Simulation summary

Calculations on gaseous SbMe3 (name: trimethylantimony) with ωB97M-V//ωB97X-D3(BJ) (remark: not checked against measurements) yield a vertical IE of 8.37 eV and an adiabatic ionization energy of 7.86 eV.
With ωB97M-V/SMD//B3LYP-D4 with no outer waters, we obtain for [PtCl4(OH)2]²⁻(aq) (singlet octahedral complex) a smallest WBI between Pt and a bonded Cl atom of 0.44, a WBI_max(Pt–Cl) of 0.47 and a Pt–OH Wiberg bond index of 0.49.
Calculations on a C atom (in C5MoO5; bonded to O and Mo, and to Cu of the surface; one of 2 alike) of the adsorbed product of the step Mo(CO)6 → Mo(CO)5* + CO* on adsorbate-free Cu(111) (adsorbate coverage of 1.14 per nm²) with r²SCAN ΔSCF on r²SCAN+rVV10 geometries (remark: not checked against measurements; the product may have lower forms) yield a chemical shift ΔE$_{b}$ of the C 1s photoelectron line after adding the work function of the surface without adsorbates, taking C attached to O and Mo in gas-phase Mo hexacarbonyl as zero of -2.56 eV, an initial-state part of the C 1s shift (relative to C bonded to O and Mo in gaseous hexacarbonylmolybdenum, after adding the adsorbate-free surface's work function) of -0.02 eV and a final-state (screening) part of the C 1s shift (relative to C bonded to O and Mo in gaseous hexacarbonylmolybdenum, after adding the adsorbate-free surface's work function) of -2.54 eV.
With HSE06 on r²SCAN geometries, we obtain for an O atom (bonded to 4 Zn; 2.62 Å from the defect) at an O vacancy (charge +2; the missing O was bonded to 4 Zn; nearest metals Zn at 1.7 Å, Zn at 2.1 Å, Zn at 2.9 Å, Zn at 2.9 Å and Zn at 3.0 Å) in In-Zn-O in the amorphous phase (In:Zn at. ratio 1:5) (remark: such values missed their lab check; a learned potential made the glass) a ¹⁷O quadrupole coupling constant (C_Q) of -1.83 MHz.
With LC-ωPBE-D3(BJ)/SMD//B3LYP-D4, we obtain for wet-chemical Si-H bond oxidation by aqueous H$_{2}$O$_{2}$ in a Si(GeH$_{3}$)(SiH$_{3}$)(OH)-H cluster representing SiGe (alternative path (not the lowest found) via multi-step oxidation, 3 extra explicit waters, 1 M etchant) (remark: this method missed its lab check) a Gibbs energy of activation at 25 °C taken as the largest increase from the reactants or any preceding minimum of 147.2 kJ/mol.
Calculations on the etch step (*O)2SiCl2 + HCl(g) + H2O(g) → (*O)SiCl3 + *OH + H2O(g) (HCl breaking the Si-O back bond, with H2O as the proton's relay; once the site has reacted with 1 HCl) on a-SiO$_{2}$ (4.1 OH/nm²) (at the Si atom initially bonded to two O (1.60, 1.61 Å) and two Cl (2.02, 2.04 Å), 1.61 Å bond cleaved, 1.45 nm² surface cell) with HSE06-D3(BJ)//r²SCAN+rVV10 with a CCSD(T) cluster correction (remark: r2SCAN+rVV10 missed its lab check on barriers; one patch of a glass that a learned potential made; one site of one small amorphous model; the surface is metastable, as it has a lower form) yield a barrier height ΔE‡ above the adsorbed pre-reaction complex of 1.08 eV, a transition state energy E$_{TS}$ referenced to the free reactants of 0.09 eV, a reverse barrier from the adsorbed products of 0.59 eV and a ΔE$_{overall}$ (maximum of later-state minus earlier-state energy, incl. desorption) of 1.08 eV.
Calculations on the point defect Ta$_{i}$ in monoclinic HfO$_{2}$ (in the lowest-lying minimum on its diffusion path) with r²SCAN (remark: a rival form or path lies close; the supercell may bias an open shell's anisotropy; not checked against measurements) yield a minimum eigenvalue of the elastic dipole tensor P(q = +2), electron chemical potential at the VBM (positive for a defect that expands the host) of 11.6 eV, a second-largest principal value of the elastic dipole tensor P$_{ij}$ at q = +2 with the Fermi level at the valence band edge (positive sign for expansion) of 21.8 eV and a largest eigenvalue of the defect force-dipole tensor at charge +2, with the Fermi level at the valence band edge (positive when the defect expands the lattice) of 25.3 eV.
Calculations on the point defect Zn$_{i}$ in bixbyite Dy$_{2}$O$_{3}$ with HSE (remark: a lower state may be missing; the host's gap may be too narrow; this method missed its lab check; 4f levels left out) yield an E(+2/0) - E$_{VBM}$ of 4.28 eV, an E$_{CBM}$ - E(+2/0) of 1.19 eV, an acceptor ionization energy (0/-1) of 4.82 eV and an E$_{CBM}$ - E(0/-1) of 0.65 eV.